DFT results

r²SCAN+rVV10 gives YSeF (P2₁/m, No. 11) a crystal density of 4.89 g/cm^3, a decomposition energy (negative if stable) of 15 meV/atom and a cohesion energy of 5.87 eV atom⁻¹.